Computed values

gaseous TaI5, name: tantalum pentaiodide | CCSD(T)//ωB97X-D3(BJ) (remark: not checked against measurements; this method's vertical and adiabatic electronic energies are in an impossible order, so at least one is poor) | adiabatic EA 3.08 eV
gaseous AuBr, name: gold monobromide | r2SCAN-D4//ωB97X-D3(BJ) | adiabatic EA 2.27 eV
gaseous LaH(OEt), name: ethoxohydridolanthanum | ωB97M-V//ωB97X-D3(BJ) (remark: not checked against measurements) | adiabatic EA 0.68 eV
gaseous Pt(CO)2(NCMe), name: (acetonitrile)dicarbonylplatinum | r2SCAN-D4//ωB97X-D3(BJ) (remark: not checked against measurements; the ion may have a lower form) | EA (adiabatic, anion made up of loosely associated fragments) 1.03 eV
gaseous SbCl(OSiMe3), name: chloro(trimethylsiloxo)antimony | ωB97M-V//ωB97X-D3(BJ) (remark: not checked against measurements) | adiabatic EA 1.56 eV
gaseous W(CO)2, name: dicarbonyltungsten | ωB97M-V//ωB97X-D3(BJ) (remark: spin-contaminated) | adiabatic EA 1.56 eV
gaseous P(OiPr)2, name: diisopropoxophosphorus | ωB97M-V//ωB97X-D3(BJ) (remark: not checked against measurements) | adiabatic EA 0.62 eV
gaseous MoCl4(NCMe), name: (acetonitrile)tetrachloromolybdenum | r2SCAN-D4//ωB97X-D3(BJ) (remark: not checked against measurements; the ion may have a lower form) | adiabatic EA 2.26 eV